First-principles data

Q: What does DFT-r2SCAN give for a neutral vacancy on the Cl sublattice (site 2 of 2) in cesium nickel chloride Cs2NiCl5 [I4mm, tetragonal] (32-atom cell)?
A: The total spin moment per cell is 5 Bohr magnetons and the largest local spin magnetic moment μ_spin is 1.588 Bohr magnetons.

Q: What does DFT-r2SCAN give for Rh incorporated on the W sublattice in tetragonal WO3 [P4/ncc, tetragonal] (25% Rh) (remark: doubtful)?
A: The total spin moment per cell is 2.92 Bohr magnetons.

Task: estimate the r2SCAN+rVV10 result for neutral antisite Co on the In sublattice in indium cobalt fluoride InCoF6 [R-3, rhombohedral] (32-atom cell).
Answer: total spin moment per cell 20 Bohr magnetons and largest local spin magnetic moment μ_spin 3.238 Bohr magnetons

Q: What does DFT-PBEsol give for Ti incorporated on the vanadium sublattice (4-fold site) in potassium vanadium oxide K3V5O14 [P31m, trigonal] (1 in 10)?
A: The total spin moment per cell is 1 Bohr magnetons and the largest local spin magnetic moment μ_spin is 0.206 Bohr magnetons.

Q: What does LDA+U give for a neutral H interstitial in NiRhF6 [P312] (24-atom cell)?
A: The total spin moment per cell is 7.986 Bohr magnetons and the largest local spin magnetic moment μ_spin is 1.744 Bohr magnetons.

Q: What does DFT (LDA) give for a neutral vacancy on the P sublattice (site 2 of 4) in Ga3Al3P4As2 [Cm, monoclinic] (36-atom cell) (remark: doubtful)?
A: The total spin moment per cell is 0.000 Bohr magnetons and the largest local spin magnetic moment μ_spin is 0.000 Bohr magnetons.

Task: estimate the DFT-PBEsol result for Cd incorporated on the Tl sublattice (site 2 of 2) in strontium thallium tin chloride SrTl2SnCl6 [R3, rhombohedral] (1 in 8).
Answer: total spin moment per cell 1 Bohr magnetons and largest local spin magnetic moment μ_spin 0.419 Bohr magnetons

Q: What does TM give for Mn incorporated on the Mg sublattice in Mg2PN3 [Cmc21, orthorhombic] (1 in 16)?
A: The total spin moment per cell is 5 Bohr magnetons and the largest local spin magnetic moment μ_spin is 4.262 Bohr magnetons.

Q: What does r2SCAN+D3(BJ) give for P substituting for O in AuOCl [R-3] (1 in 12)?
A: The total spin moment per cell is 1 Bohr magnetons and the largest local spin magnetic moment μ_spin is 0.311 Bohr magnetons.

Task: estimate the vdW-DF-cx result for Li incorporated on the In sublattice in rhombohedral In2O3 (25% Li).
Answer: total spin moment per cell 2 Bohr magnetons and largest local spin magnetic moment μ_spin 0.369 Bohr magnetons

Task: estimate the mBEEF result for a neutral vacancy on the K sublattice in cesium potassium sodium phosphide CsKNaP [P-3m1, trigonal] (32-atom cell).
Answer: total spin moment per cell 1 Bohr magnetons and largest local spin magnetic moment μ_spin 0.167 Bohr magnetons

Q: What does r2SCAN+D3(BJ) give for Bi incorporated on the Te sublattice (next to 2 Cd and 2 Zn) in CdZn3Se2Te2 [Amm2, orthorhombic] (1 in 8)?
A: The total spin moment per cell is 1 Bohr magnetons and the largest local spin magnetic moment μ_spin is 0.235 Bohr magnetons.

Task: estimate the mBEEF result for Ge incorporated on the Al sublattice (site 1 of 2) in Ga3Al2BAs6 [P3m1, trigonal] (1 in 6) (remark: doubtful).
Answer: total spin moment per cell 0.375 Bohr magnetons and largest local spin magnetic moment μ_spin 0.061 Bohr magnetons

Q: What does optPBE-vdW give for As incorporated on the P sublattice in SrRuP2O8 [C2/m, monoclinic] (1 in 6)?
A: The total spin moment per cell is 5.998 Bohr magnetons and the largest local spin magnetic moment μ_spin is 1.404 Bohr magnetons.

Q: What does DFT-PBEsol give for Mo incorporated on the Ti sublattice in zinc titanium oxide Zn2TiO4 [P4322, tetragonal] (1 in 4)?
A: The total spin moment per cell is 1.998 Bohr magnetons.

Q: What does DFT-PBEsol give for O incorporated on the F sublattice in B2 KF (1 in 16)?
A: The total spin moment per cell is 0.999 Bohr magnetons and the largest local spin magnetic moment μ_spin is 0.710 Bohr magnetons.

Task: estimate the WC result for a neutral vacancy on the Te sublattice (site 4 of 4) in ordered PbSe0.375Te0.625 [P-4m2, tetragonal] (32-atom cell).
Answer: total spin moment per cell 0.041 Bohr magnetons and largest local spin magnetic moment μ_spin 0.003 Bohr magnetons

Q: What does DFT-PBEsol give for a neutral Cu interstitial in zinc-blende TiC [F-43m] (54-atom cell) (remark: doubtful: two programs disagree under PBEsol)?
A: The total spin moment per cell is 0.001 Bohr magnetons.

Q: What does DFT (LDA) give for a neutral Cl interstitial in Rb2PdF2Cl2 [Pmm2, orthorhombic] (28-atom cell)?
A: The total spin moment per cell is 0.999 Bohr magnetons and the largest local spin magnetic moment μ_spin is 0.304 Bohr magnetons.

Task: estimate the SCAN+rVV10 result for a neutral vacancy on the K sublattice (3-fold site) in KSbO3-type KBiO3 (60-atom cell).
Answer: total spin moment per cell 1 Bohr magnetons and largest local spin magnetic moment μ_spin 0.044 Bohr magnetons

Q: What does r2SCAN+D3(BJ) give for a neutral vacancy on the Cu sublattice in H4CuBO4Cl [P4/n, tetragonal] (44-atom cell)?
A: The total spin moment per cell is 5 Bohr magnetons and the largest local spin magnetic moment μ_spin is 0.996 Bohr magnetons.

Q: What does v2-sregTM give for Ag substituting for In in InN [F-43m] (1 in 16)?
A: The total spin moment per cell is 2.074 Bohr magnetons and the largest local spin magnetic moment μ_spin is 0.367 Bohr magnetons.

Q: What does BEEF-vdW give for Mo incorporated on the Hg sublattice in stannite-type Cu2HgSnTe4 (1 in 4) (remark: doubtful: the moment doesn't fit the electron count, so bands are partly filled on this k-mesh)?
A: The total spin moment per cell is 1.377 Bohr magnetons and the largest local spin magnetic moment μ_spin is 0.967 Bohr magnetons.

Q: What does SCAN give for a neutral vacancy on the Sb sublattice in Al8P3As4Sb [Pm, monoclinic] (64-atom cell)?
A: The total spin moment per cell is 1 Bohr magnetons and the largest local spin magnetic moment μ_spin is 0.062 Bohr magnetons.

Q: What does DFT (LDA) give for a neutral vacancy on the Y sublattice (site 2 of 2) in yttrium scandium indium nitride Y2ScInN4 [Pmm2, orthorhombic] (32-atom cell) (remark: doubtful: the moment doesn't fit the electron count, so bands are partly filled on this k-mesh)?
A: The total spin moment per cell is 1.184 Bohr magnetons and the largest local spin magnetic moment μ_spin is 0.175 Bohr magnetons.

Q: What does WC give for Ga incorporated on the Si sublattice in Zn3Si3WO12 [R3, rhombohedral] (1 in 6)?
A: The total spin moment per cell is 1 Bohr magnetons and the largest local spin magnetic moment μ_spin is 0.343 Bohr magnetons.

Task: estimate the r2SCAN+D3(BJ) result for Ta incorporated on the Ti sublattice in LiNbO3-type ZnTiO3 [R3c, rhombohedral] (1 in 14).
Answer: total spin moment per cell 1 Bohr magnetons and largest local spin magnetic moment μ_spin 0.115 Bohr magnetons

Q: What does DFT-PBEsol give for Ta substituting for Zr in Ba3Zr2PbO9 [P-3m1] (1 in 6) (remark: doubtful)?
A: The total spin moment per cell is 0.395 Bohr magnetons and the largest local spin magnetic moment μ_spin is 0.027 Bohr magnetons.

Q: What does r2SCAN+D3(BJ)-ATM give for F incorporated on the O sublattice in sodium barium bismuth oxide NaBa3BiO6 [R-3c, rhombohedral] (1 in 24)?
A: The total spin moment per cell is 1 Bohr magnetons and the largest local spin magnetic moment μ_spin is 0.179 Bohr magnetons.

Q: What does DFT (LDA) give for Pd incorporated on the Mn sublattice in Heusler Co2MnGa (1 in 8) (remark: doubtful)?
A: The total spin moment per cell is 31.18 Bohr magnetons.

Task: estimate the DFT-PBEsol result for Cu substituting for Ni in NiTa2O6 [P42/mnm] (1 in 4).
Answer: total spin moment per cell 7 Bohr magnetons and largest local spin magnetic moment μ_spin 1.565 Bohr magnetons

Task: estimate the GAM result for Mn substituting for Cu in delafossite CuGaO2 [R-3m] (14.3% Mn).
Answer: total spin moment per cell 4.074 Bohr magnetons and largest local spin magnetic moment μ_spin 4.051 Bohr magnetons